DFT results

amorphous InGaZnO4 of low density (5.24 g/cm³), O atom (neighbours Zn at 2.04 Å (which has 4 O), Zn at 2.09 Å (4 O), Zn at 2.09 Å (4 O), In at 2.18 Å (5 O); 2.44 Å from the defect) at interstitial H (charge 0; as H on metal; nearest metals Zn at 1.7 Å, In at 2.2 Å, Zn at 2.5 Å, Ga at 2.8 Å and In at 3.1 Å)
functional: LAK on r²SCAN geometries
remark: a learned potential made the glass; the structure isn't a minimum in HSE06; this form is never the stable one in HSE06
s-channel spin population in the atom's projector augmented-wave sphere: 0.005 electrons
l = 1 projected spin population in the atom's PAW augmentation sphere: 0.138 electrons

initially bare amorphous Al2O3, after adsorbing 2.7 HCl per nm², 1.11 nm² cell
functional: r²SCAN+rVV10
remark: a rebuilt layer, which a real surface needn't reach; one patch of a glass that a learned potential made
mean net atomic charge (Bader) of added Cl with 1 Al neighbours: -0.82 e
mean Cl-Al bond length for added Cl bonded to 1 Al: 2.137 Å

SiOₓ glass (x = 1.75, simulated as Si$_{40}$O$_{70}$), reaction Si-O + NH3 → Si-NH2 + H-O of one molecule with one Si-O bond, at one 1.63 Å bond picked as typical, with the attacked Si bonded to 3 O and 1 Si, and the leaving O to 2 Si at an angle of 147° to the bond, at the transition state
functional: r²SCAN+rVV10
remark: the glass is a bond-switching model; the attacked bond doesn't fully break
imaginary-mode wavenumber with the rest of the host held rigid: 592 cm^-1
interatomic distance from the attacked Si center to the leaving-group O: 2.18 Å
separation between the Si under attack and the incoming molecule's N: 1.82 Å
distance d(N–H) between the molecule's N and the H being transferred: 1.36 Å
separation between the departing oxygen and the hydrogen being transferred: 1.13 Å

Al$_3$Sc (space group Pm$\bar{3}$m), unsupported Ø 0.95 nm nanowire with [110] axial orientation, made, wire stoichiometry Al$_{18}$Sc$_6$, 24 atoms in the 1D unit cell, temperature 300 K, axial current flow
functional: r2SCAN
remark: not checked against measurements
G$_{ball}$: 5.10 G₀
ballistic Landauer conductance per cross-sectional area G/A: 0.558 ×10¹⁵ S/m²
specific ballistic conductance (G/A) divided by its bulk value: 0.976
ratio of electrical conductivity to that of the bulk for a common constant relaxation time: 0.609

quartz (SiO$_2$) (space group P3$_2$21), pair made of the O vacancy and Zr at the Si position ($\mathrm{V_{O}}$–$\mathrm{Zr_{Si}}$), charge +1, spin 1/2, about C1 symmetry, nucleus: O with 2 Si at 1.59 to 1.64 Å, 1.59 Å from the atom with the most spin
functional: HSE06
remark: this charge is never the stable one
¹⁷O HFC principal value A$_{ii}$ (lowest in magnitude): -43.0 MHz
intermediate-magnitude principal value of the ¹⁷O hyperfine tensor: -43.6 MHz
¹⁷O HFC principal value A$_{ii}$ (greatest in magnitude): -71.8 MHz
core correction A$_{1c}$ to the ¹⁷O Fermi-contact hyperfine coupling: 6.71 MHz

polar orthorhombic (Pca21) ZrO$_2$ with Y on 6.25% of the cation sites and compensating vacancies on 1.56% of the O sites, uniform cation-plane-crossing switching path through Pbcm (oxygen crosses), (111) film, ε$_{biax}$ = -2%, one quasirandom Zr$_{30}$Y$_2$O$_{63}$ cell
functional: r2SCAN
remark: not checked against measurements
activation barrier for ferroelectric switching: 132.0 meV per formula unit
energy of the switched state relative to the initial state, with the dopant sites unchanged: 7.6 meV per formula unit
ferroelectric polarization P$_s$ along c, half of the total reversal 2P_s: 67.0 μC/cm2

gas-phase reaction PH2Et → PH2 + Et
functional: a collision-limit estimate on CCSD(T)//PBE0-D3(BJ)
remark: not checked against measurements
log10 of an upper bound on the high-pressure rate constant in s⁻¹ at 200 °C: -12.5
log10 of an upper bound on the high-pressure rate constant in s⁻¹ at 300 °C: -6.9
log10 of an upper bound on the high-pressure rate constant in s⁻¹ at 400 °C: -3.1

bare Mo(110), reaction HfCpCl3 → C5H4Cl3Hf* + H* (by C-H scission; HfCpCl3 = trichloro(cyclopentadienyl)hafnium), 1.12 nm² cell, gas at 10 Pa
functional: transition-state theory on r²SCAN+rVV10
remark: this method missed its lab check on sticking probabilities; a lower path may exist; other bonds change too; with estimated vibrations
log10(k_−1/s⁻¹) for the reverse step at 250 °C: 5.2
base-10 logarithm of the reactive sticking coefficient, 250 °C: 0.0

YRh$_5$ (space group P6/mmm), at the r2SCAN equilibrium geometry
functional: PBEsol + Boltzmann transport with a constant mean free path
remark: the same calculation in r2SCAN missed its lab check
1/(e·abs(mean R$_H$)) at 295 K: 8.62 ×10²² cm⁻³
carrier Hall mobility normalised to a mean free path of 1 nm at 295 K: 1.01 cm²/Vs

monoclinic (P21/c) ZrO2 with Be on 3.12% of the cation sites and compensating vacancies on 1.56% of the O sites, stress-free, one quasi-random Zr31BeO63 cell
functional: LDA
remark: not checked against measurements
ΔE relative to the polar Pca2_1 phase: -48.4 meV per formula unit

clean (100) face of TiN versus amorphous Si$_3$N$_4$ carrying 4.3 NH$_2$ and 4.3 NH groups per square nanometer, initial uptake of bis(cyclopentadienyl)ruthenium after the inhibitor trimethoxy(propyl)silane (100 Pa; a layer with a one-molecule gap in each cell wherever it stays), precursor supplied at 10 Pa
functional: transition-state theory on optB88-vdW//r²SCAN+rVV10 (no better than guessing on published processes)
remark: r2SCAN+rVV10 missed its lab check on sticking probabilities; first steps on ideal surfaces, not a film's selectivity; one patch of a glass that a learned potential made; the limits are for a further step that takes 1 s or no time; the slab has a lower form; this approach missed its lab check on selectivity
lower limit of log10 of the uptake rate on TiN(100) over that on Si$_3$N$_4$ at 250 °C: 8.9
lower limit of log10 of the uptake rate on TiN(100) over that on Si$_3$N$_4$ at 350 °C: 7.7
upper limit of the common logarithm of the ratio of the uptake rate on the (100) surface of TiN to that on Si$_3$N$_4$ at 250 °C: 12.5
upper limit of the common logarithm of the ratio of the uptake rate on the (100) surface of TiN to that on Si$_3$N$_4$ at 350 °C: 10.7

H-capped Si(111) with H bonded 1:1 to the top-layer Si atoms, Ru atom (in H2O4Ru; bonded to 4 O, and to 3 Si of the surface) of reacted RuO4 (split into Ru (on Si), 2 × OH (with H from the slab, on Si) and 2 × O (on Si)), surface concentration Γ = 0.87 nm⁻²
functional: r²SCAN ΔSCF on r²SCAN+rVV10 geometries
remark: not checked against measurements; other products may be lower; less sure, as electrons probably drifted into a level that the hole pulls down; less sure for a transition metal in a compound
E$_B$(Ru 3d5/2) − E$_B$(Ru 3d5/2 of Ru bonded to 4 O in gas-phase RuO$_4$): -12.26 eV
core-hole screening part of the Ru 3d5/2 CLS relative to Ru coordinated to 4 O in an isolated RuO$_4$ molecule: -3.27 eV

coherent interface of Cu(111) with two sheets of h-BN, near-coincidence 1:1 cell, rotated through 0°, BN layer under 0.7% and 0.7% in-plane strain
functional: r²SCAN+rVV10
remark: an idealized interface
nearest-neighbor Cu-B distance across the interface: 3.44 Å
nearest-neighbor Cu-N distance across the interface: 3.13 Å

*SiClI$_2$ → *SiI$_2$ + *Cl on the Ni/Si-terminated NiSi(111) facet
functional: harmonic transition-state theory on rev-vdW-DF2
remark: this method missed its lab check on barriers
lg(k$_{fwd}$/s⁻¹) at 200 °C: 10.1
lg(k$_{fwd}$/s⁻¹) at 300 °C: 10.5
lg(k$_{fwd}$/s⁻¹) at 400 °C: 10.8

polar orthorhombic (Pca21) ZrO$_2$ with Sc on 6.25% of the cation sites and compensating vacancies on 1.56% of the O sites, uniform cation-plane-crossing switching path through Pbcm (oxygen crosses), (111) film, ε$_{biax}$ = +2%, one quasirandom Zr$_{30}$Sc$_2$O$_{63}$ cell
functional: r²SCAN+rVV10
mean anion shift relative to the cation sublattice: 0.768 Å
path-averaged Z* per anion: -2.01 e

IrF/Ir(211) adsorption system
functional: optB88-vdW//rev-vdW-DF2
remark: the same calculation in rev-vdW-DF2 missed its lab check
formation energy referenced to solid Ir and gas-phase HF and H$_2$: -0.31 eV

HF-covered rutile TiO$_2$(110) (5.2 HF/nm², initially bare), removal of one surface atom as H2O(g), 1.15 nm² slab cell
functional: rev-vdW-DF2//r²SCAN+rVV10
remark: not checked against measurements; a rebuilt layer, which a real surface needn't reach; an upper bound; sensitive to the slab's thickness
removal energy at the easiest site found, with any ligands taken from the surface: 1.03 eV

RhAl (space group Pm-3m), interstitial B, most stable site, B next to 2 Rh and 4 Al, B taken from α-rhombohedral B
functional: PBEsol on rescaled r²SCAN geometries
remark: not checked against measurements
solution energy E$_{sol}$ excluding zero-point energy: 3.87 eV

amorphous Si$_3$N$_4$ with 4.3×10¹⁴ cm⁻² NH$_2$ and 4.3×10¹⁴ cm⁻² NH, reaction N-H* + Ru(EtCp)(dmpd) → N-Ru(dmpd)* + EtCpH (Ru(EtCp)(dmpd) = (2,4-dimethylpentadienyl)(ethylcyclopentadienyl)ruthenium) at a full inhibitor layer of acetic acid (bound by AcOH + NH2* → C2H3O2* + NH3; 4.3 per nm²), in-plane cell area 1.16 nm², pressure of the gas 10 Pa
functional: transition-state theory on rev-vdW-DF2//r²SCAN+rVV10
remark: not checked against measurements; a spectator ligand has slipped on or left its metal; its edge-sharing tetrahedra may be unusually reactive; one patch of a glass that a learned potential made; the slab has a lower form; with estimated vibrations
base-10 logarithm of the unimolecular rate constant from the adsorbed state in s⁻¹ at 250 °C: -20.0

the gas-phase reaction GaMe2(CH2tBu) → GaMe2 + CH2tBu
functional: a collision-limit estimate on ωB97M-V//PBE0-D3(BJ)
remark: not checked against measurements
log10 of an upper bound on the high-pressure rate constant in s⁻¹ at 200 °C: -14.1
log10 of an upper bound on the high-pressure rate constant in s⁻¹ at 300 °C: -8.1
log10 of an upper bound on the high-pressure rate constant in s⁻¹ at 400 °C: -4.0

HfO$_2$ (amorphous), reaction Hf-O + HBr → Hf-Br + H-O of one molecule with one Hf-O bond, one scissile bond of 1.92 Å selected for a low-lying transition state, with 7 O around the target Hf and 2 Hf around the leaving O, whose other bond is at 113° to it
functional: PBE0-D3(BJ) on r²SCAN+rVV10 geometries
remark: the same calculation in r2SCAN+rVV10 missed its lab check on reaction energies; a learned potential made the glass; other bonds change too; the search is unsure in glasses with a metal; the molecule falls apart with no barrier; the attacked bond doesn't fully break
energy of reaction from the separated gas molecule and glass, negative when energetically favored: -0.41 eV

reaction Ru(C6H6)(chd)* → Ru(chd)* + C6H6* on Ru(0001), chd: 1,3-cyclohexadiene
functional: RPBE//rev-vdW-DF2
remark: the path may rise further; only an estimate, as no saddle converged; the reactant is unbound in this method, so this means little
activation barrier relative to the adsorbed reactant: 1.27 eV

RP Ca$_2$HfO$_4$, stress-free, space group Pbca, the ideal Ruddlesden-Popper cell's axes a ≤ b
functional: r²SCAN+rVV10
remark: not checked against measurements
average cation–anion–cation bond angle between linked octahedra: 147.7 °
maximum deviation of the cell angles from 90°: 1.3 °

gaseous Rh(allyl)(CO)2, name: (allyl)dicarbonylrhodium
functional: ωB97M-V//ωB97X-D3(BJ)
E(cation, optimized) − E(cation, neutral geometry): -0.28 eV